First-principles data

Task: estimate the r²SCAN+rVV10 result for AgTaCl6 (space group R-3).
Answer: hole mass (in the ab plane) 2.5 m_e and hole mass (along c) 5.1 m_e

Task: estimate the r²SCAN+U+rVV10 result for CoO2 (space group C2/m).
Answer: hole mass (at 19° from the normal to the ab plane) 1.5 m_e, hole mass (along b) 2.5 m_e and hole mass (at 19° from a) 2.5 m_e

Task: estimate the r²SCAN result for Cm(BF4)3 (space group P63/m).
Answer: hole mass (along c) 41 m_e

Task: estimate the r²SCAN+U+rVV10 result for LiBiMnCl6 (space group P-31c).
Answer: hole mass (in the ab plane) 8.5 m_e and hole mass (along c) 5.6 m_e

Task: estimate the r²SCAN+rVV10 result for LiCuSn2Cl6 (space group R3).
Answer: hole mass (in the ab plane) 7.3 m_e

Task: estimate the r²SCAN+rVV10 result for Fr2RbEuCl6 (space group R-3m).
Answer: hole mass (in the ab plane) 4.0 m_e and hole mass (along c) 11 m_e

Q: What does r²SCAN+rVV10 give for C2H6O6Sr (space group P212121)?
A: The hole mass (along c) is 20 m_e, the hole mass (along a) is 21 m_e and the hole mass (along b) is 25 m_e.

Task: estimate the r²SCAN+rVV10 result for BiNpBr6 (space group C2/m).
Answer: hole mass (along [10−1]) 0.61 m_e, hole mass (along [101]) 16 m_e and hole mass (along b) 48 m_e

Q: What does r²SCAN give for KNaBeH4 (space group P6_3)?
A: The hole mass (in the ab plane) is 2.6 m_e and the hole mass (along c) is 4.2 m_e.

Task: estimate the r²SCAN+rVV10 result for C12H20O5 (space group C2).
Answer: hole mass (along a) 1.9 m_e, hole mass (along b) 15 m_e and hole mass (normal to the ab plane) 45 m_e

Task: estimate the r²SCAN result for Li2BaGeSe2S2 (space group C2).
Answer: hole mass (at 6° from the normal to the ab plane) 0.72 m_e, hole mass (along b) 0.82 m_e and hole mass (at 6° from a) 2.0 m_e

Q: What does r²SCAN+U give for RbVBP2O8(OH) (space group P21/c)?
A: The hole mass (along b) is 10 m_e and the hole mass (along c) is 18 m_e.

Task: estimate the r²SCAN+rVV10 result for Rb2KGaBr4 (space group P2/m).
Answer: hole mass (at 2° from a) 3.0 m_e, hole mass (along b) 3.9 m_e and hole mass (at 2° from the normal to the ab plane) 8.7 m_e

Q: What does r²SCAN give for Rb2Zn2TeO6 (space group C2/m)?
A: The hole mass (along b) is 1.4 m_e, the hole mass (at 6° from a) is 6.7 m_e and the hole mass (at 6° from the normal to the ab plane) is 38 m_e.

Q: What does r²SCAN give for KPrP4O12 (space group P2_1)?
A: The hole mass (along b) is 3.4 m_e, the hole mass (at 4° from [10−1]) is 6.7 m_e and the hole mass (at 10° from [101]) is 26 m_e.

Task: estimate the r²SCAN result for CuPdO2 (space group Pmna).
Answer: hole mass (along c) 1.9 m_e, hole mass (along a) 2.0 m_e and hole mass (along b) 2.4 m_e

Task: estimate the r²SCAN+rVV10 result for γ-NaAsSe2 (space group Pc).
Answer: hole mass (at 19° from c) 1.7 m_e, hole mass (along b) 3.0 m_e and hole mass (at 19° from the normal to the bc plane) 3.7 m_e

Task: estimate the r²SCAN result for Sc6TeO12 (space group R-3).
Answer: hole mass (in the ab plane) 5.4 m_e and hole mass (along c) 3.1 m_e

Task: estimate the r²SCAN+rVV10 result for C12H9ClN2O2Ru (space group P-1).
Answer: hole mass (at 21° from [10−1]) 20 m_e and hole mass (at 15° from [101]) 39 m_e

Task: estimate the r²SCAN+rVV10 result for Ba4PbBr10 (space group Immm).
Answer: hole mass (along b) 1.2 m_e, hole mass (along c) 1.3 m_e and hole mass (along a) 1.4 m_e

Q: What does r²SCAN give for MgInAlO4 (space group P4_122)?
A: The hole mass (in the ab plane) is 1.5 m_e and the hole mass (along c) is 12 m_e.

Task: estimate the r²SCAN result for Li2InRhO4 (space group P2/m).
Answer: hole mass (at 6° from c) 1.5 m_e, hole mass (along b) 2.4 m_e and hole mass (at 6° from the normal to the bc plane) 4.6 m_e

Q: What does r²SCAN give for Li3ClF2 (space group Immm)?
A: The hole mass (along a) is 0.43 m_e and the hole mass (along b) is 16 m_e.

Q: What does r²SCAN+rVV10 give for P4O9 (tetraphosphorus nonaoxide) (space group R-3c)?
A: The hole mass (in the ab plane) is 4.8 m_e and the hole mass (along c) is 2.6 m_e.